ωB97M-V/C-PCM//B3LYP-D4 predicts that the aqueous cleavage of the Si-O bond of Si(OH)2-O in the ring Si(OH)2O(SiH2O) (a cluster model of strained SiO2) by acid hydrolysis with H3O⁺ (3 further explicit waters, etchant at 1 mol/L, associative path) (remark: this method missed its lab check; probably too high, as the hydronium must stay beside the bond) has a G(product complex) − G(separated reactants) at 25 °C of -60.2 kJ mol⁻¹.